- GaAl₂P₃ (space group P3m1): GGA-PBE calculated band gap 1.62 eV
- HfTi3Si8 (space group Amm2), -2% biaxial strain in the (100) plane: r2SCAN+rVV10 calculated band gap 0.00 eV
- WMo3S8 (space group P-6m2): LAK calculated band gap 1.02 eV
- Ni2Ge (space group P63/mmc), on the lattice of Pt2Ge: LAK calculated band gap 0.00 eV
- Nb₃WS₄Se₄, freestanding sheet, +3% in-plane uniaxial strain perpendicular to the shortest lattice vector: GGA-PBE calculated band gap 0.00 eV
- GeBiGaSe4, sheet: HSE06@PBE calculated band gap 0.99 eV
- rutile hafnium oxide: HSE06@PBE calculated band gap 5.91 eV; vs expt.: HfO2 (phase not stated): band gap 5.8 eV (approximate value)
- ordered Sn₀.₅Si₀.₅Pb₂ (space group P3m1), pressurized to 4.5 GPa: optB88-vdW calculated band gap 0.00 eV
- TaWS₄, freestanding sheet, +1.5% in-plane biaxial strain: DFT-LDA calculated band gap 0.00 eV
- ordered Sc₀.₅Ga₀.₅N (space group P4/mmm), keeping the ScAlN₂ lattice: MS2 calculated band gap 0.00 eV
- hexagonal cadmium sulfide, (0001) biaxial strain, ε = -2.4%: GW (G0W0 from PBE) calculated band gap 1.77 eV; vs expt.: unstrained CdS (wurtzite, P63mc): band gap 2.42 eV (at Γ)
- tin monoxide (SnO) (space group Pmn2₁): LDA (VWN) calculated band gap 1.41 eV; vs expt.: SnO (P4/nmm): band gap 0.7 eV (indirect, optical absorption)
- boron nitride (BN) (space group Fmm2): r2SCANh calculated band gap 4.69 eV; vs expt.: BN (phase not stated): band gap 6.4 eV (300 K, indirect)
- lead metagermanate (PbGeO₃) (space group Pm3̄m), -1% [001] uniaxial strain: PBEsol+D3 calculated band gap 0.00 eV; vs expt.: PbGeO3 (phase not stated): optical gap 3.94 eV (powder, nanostructure, flower-like microstructures of nanorods 100-300 nm wide, optical absorption edge)
- HfWN₂ (space group P3̄m1): HSE calculated band gap 0.00 eV
- ruthenium diselenide (RuSe₂) (space group Pnnm), uniaxial strain ∥ [010]: -2.4%, transverse dimensions constant: GW (G0W0 from PBE) calculated band gap 0.75 eV; vs expt.: unstrained RuSe2 (Pa-3): band gap 0.9 eV
- Rb₂LiRhBr₆ (space group P3̄m1): HSE06@PBE calculated band gap 2.92 eV
- Cs₂GeCl₃I₃ (space group R3m), +1.5% [0001] uniaxial strain: r²SCAN calculated band gap 0.48 eV
- Ta6SnGe (space group Pm-3), +0.5% biaxial strain in the (001) plane: GGA-PBEsol calculated band gap 0.00 eV
- ZrMoS₄ (space group P6̄m2), (0001) biaxial strain, ε = +3%: AM05 calculated band gap 0.00 eV
- AlBN₂ (space group Pmm2): DFT-LDA calculated band gap 2.68 eV
- zinc chloride (ZnCl₂) (space group P3̄m1): HSEsol calculated band gap 5.55 eV
- ZnIn2Se4 (space group Ama2): HSE06@PBE calculated band gap 1.63 eV; vs expt.: ZnIn2Se4 (thiogallate, I-4): band gap 1.74 eV (300 K, indirect, optical)
- GeBi3SbSe7 (space group P3m1): LDA (VWN) (remark: doubtful: the gap is so narrow that the bands may be crossed or inverted) calculated band gap 0.10 eV
- ditungsten nitride (W₂N) (space group P3̄1m), keeping the Nb₂N lattice: r²SCAN calculated band gap 0.00 eV
- YCI, freestanding sheet, +1.2% in-plane biaxial strain: rSCAN calculated band gap 0.00 eV
- lithium hydroxide (LiOH) (space group P4/nmm), (001) biaxial strain, ε = +1%: GW (G0W0 from PBE) calculated band gap 7.45 eV
- HgZn2S2Se (space group P3m1): GW (G0W0 from PBE) calculated band gap 1.28 eV
- antimony tribromide (SbBr₃) (space group C2/m), -0.8% [100] uniaxial strain: DFT-LDA calculated band gap 2.06 eV
- ordered Mg₀.₅Cd₀.₅S (space group R3m), (101̄0) biaxial strain, ε = -3%: HSE06@PBE calculated band gap 2.84 eV
- Ag₃CuCl₂Br₂ (space group R3̄m), pressurized to 4 GPa: GFN1-xTB (tight binding) calculated band gap 1.23 eV
- α-titanium monoxide (space group C2/m), (001)-plane biaxial strain: +2%, cell clamped out of plane: r²SCAN calculated band gap 0.00 eV